Calculated properties

zinc-blende InP (F-43m), Mg on In's site next to N on P's site, charge -1, C3v symmetry by PBEsol at r2SCAN's lattice -> Mg–N bond length at the defect (64-site supercell, single k-point) 2.135 Å
Ge (Fd-3m), Co on an interstitial site at the Shockley partial with a 30° angle between Burgers vector and dislocation line, Burgers vector 1/6⟨112⟩, line along ⟨110⟩, glide plane (111), core structure: glide set, with its core atoms paired along the line, one defect per 16.1 Å of line by DFT-r2SCAN -> nearest-neighbor distance of Co in bulk, q = +1 2.52 Å, Löwdin atomic charge on Co in the bulk (q = +1) 0.80 e, m_Hirshfeld(Co) in the bulk, q = +1 1.75 μ_B
vacancy of B beside O on N's site in free-standing monolayer h-BN by r2SCAN+rVV10 + SOC (remark: the conduction band edge is a weakly bound state; such values missed their lab check) -> E_c − ε(0/−) 2.85 eV
Hf(CH3O)(MeCp)(CH3) adsorbed on Hf/N-terminated HfN(100) by rev-vdW-DF2 (remark: this method missed its lab check) -> E_f (vs. Hf(s), CH4(g), H2O(g), H2(g)) 3.59 eV
fluorite CeO2, boron at an interstitial site by DFT-HSE06 (remark: a lower state may be missing; a further charge may be stable; this method missed its lab check) -> highest stable charge state 3 e, q_min (lowest stable charge state) 0.00 e
amorphous Al2O3 between Mo(110) electrodes with 6.2 more O per nm², added O atom (bonded to 1 Al at 1.86 Å and 3 Mo at 2.08 to 2.19 Å; 1.1 Å outside the electrode's outer plane) at interstitial O (1.1 Å outside the electrode's outer plane) in a stack by PBEsol ΔSCF on r2SCAN geometries (remark: atoms' shifts narrowly missed their lab check; one small model of the interface; the stack has a lower, rebuilt form; the shift's zero is unsure by a few tenths of an eV) -> ΔE_B(O 1s) relative to the mean E_B 3 to 5.5 Å from the metal in amorphous Al2O3 without the defect -1.00 eV, initial-state O 1s binding-energy shift with respect to the mean peak position 3–5.5 Å from the metal in amorphous Al2O3 without the defect 0.57 eV, core-hole screening contribution to the O 1s binding energy shift, referenced to the average over sites 3–5.5 Å from the metal in defect-free a-Al2O3 -1.57 eV
Al on Si's site near the interface of pseudomorphic Si0.75Ge0.25 on Si(001), 2.1 Å into the Si0.75Ge0.25 from interface 1, at a site bonded to 4 Si, Fermi level at the VBM of Si0.75Ge0.25, against fcc Al and Si by DFT-HSE06 (remark: one site in one model; a hybrid's energy for a metal is a doubtful reference; not checked against measurements) -> E_form(q = -1) 1.06 eV
thermal ALD of NiSi2 on Si-terminated NiSi2(111) from Ni(CH2CHCH2)Cp, then SiH3N(CH3)2, doses: 10 Pa for 2 s then 100 Pa for 10 s, with 5 s purges by a mean-field microkinetic model on optB88-vdW//rev-vdW-DF2 (worse than guessing on published processes) (remark: this model missed its lab check; growth from the precursor alone may be false; the model has no sink for the precursor's carbon, so any that stays limits growth; the window has gaps) -> lowest deposition temperature within the ALD window, scanned from 50 to 400 °C 150 °C
β-Si3N4(0001) with 6.0 NH2 and 6.0 NH per nm², band of the wag of CH2 bonded to C and Ru (the higher in wavenumber of 2 such; one mode per cell) at the reacting site after the step Ru(dmbd)(CO)3 → Ru(dmbd)(CO)2* + CO (dmbd = 2,3-dimethylbutadiene), 1.5 nm² cell by DFT-PBEsol (remark: such values missed their lab check in r2SCAN+rVV10; the product may have lower forms) -> harmonic frequency 948 cm^-1
a-GaZnO (Ga:Zn = 2:1), Zn atom (bonded to 4 O; 3.68 Å from the defect) at an O vacancy (charge 0; the missing O was bonded to 3 Ga; nearest metals Ga at 1.3 Å, Ga at 1.8 Å, Ga at 2.9 Å, Zn at 3.4 Å and Ga at 3.5 Å) by DFT-r2SCAN (remark: not checked against measurements; a learned potential made the glass; includes a lasting rearrangement of the glass; with the core hole its sign may differ) -> Zn 1s XPS binding energy shift (initial-state approximation) referenced to the mean of all Zn sites in the defect-free film -0.53 eV, ΔE_B(Zn 1s, initial state) with respect to the same site in the defect-free cell -0.26 eV
α-Al2O3 (R-3c), Co migration by the interstitial mechanism, path: the lowest for long-range travel along one line, charge +3 by DFT-r2SCAN (remark: a change of spin could lower the barrier; a doubtful electronic state; not checked against measurements) -> activation barrier for hopping 2.93 eV, migration volume (positive if pressure raises the barrier) 5.7 Å^3
2H-MoTe2:Sb (P63/mmc, [Sb] = 2.6×10²⁰ cm⁻³, 1% of Te sites), bulk layered crystal, periodic array of neutral dopants, at the undoped r2SCAN+rVV10 lattice, no spin-orbit coupling by LAK on r2SCAN+rVV10 geometries (remark: not checked against measurements) -> E_V(doped) − E_V(undoped) with the host cores aligned 0.040 eV, spectral weight retained by the valence band edge 92 %, fraction of the valence band edge state on antimony 3.3 %, valence band edge spin splitting (minority minus majority) 0.013 eV, doping-induced conduction band edge shift (aligned at the host cores) 0.011 eV, unfolded spectral weight of the conduction band minimum 99 %